DFT results

KNbO6W (Imma, no. 74) by AM05 (remark: doubtful: it includes the strain energy of another functional's geometry) -> ΔEf -2.44 eV atom⁻¹
ReS6Se2W3 (P3m1, no. 156) by TPSS -> D(E) averaged from about 0.4 eV below to about 0.4 eV above EF 0.220 states/eV per atom
MnPtNi6 (Fm-3m) by PET-OMat-S (machine-learned potential) -> speed of sound (longitudinal, polycrystalline) 5.480 km s⁻¹, polycrystalline transverse sound velocity 2.920 km s⁻¹, Debye temperature from elastic wave velocities 427.4 K
SnSiC2 (P3m1) by PET-MAD-S 1.6 (machine-learned potential) -> V/N 13.2 Å³ per atom
Mg2V3O8 (P31c) by PBE+U -> ΔEf -2.68 eV atom⁻¹
Al3CoGaGd (Pmma, no. 51) by PBE+U -> net magnetization 1.19 μ_B/atom
SSeW, two-dimensional crystal, +0.75% in-plane biaxial strain by MS2 (remark: doubtful) -> conduction band minimum below the vacuum level 4.22 eV
Ni3Sn2Tb (P-62m, no. 189) by DFT-PBE -> unit-cell parameter a 9.276 Å, unit cell dimension c 4.255 Å